First-principles data

[GW (G0W0 from HSE06)] kyanite (Al2SiO5) [P-1]: computed widest band gap in the vicinity of the Fermi level = 9.215 eV, computed energy gap between occupied and unoccupied states = 9.215 eV; vs experimental value: band gap = 9.4 eV (kyanite, 300 K, normal-incidence specular reflectance)
[DFT (LDA)] B2PAs [Cm], V_As⁰ defect, +1.2% biaxial strain in the (10-10) plane (cubic {211}), 36-atom supercell: computed widest band gap in the vicinity of the Fermi level = 0.702 eV, computed energy gap between occupied and unoccupied states = 0.000 eV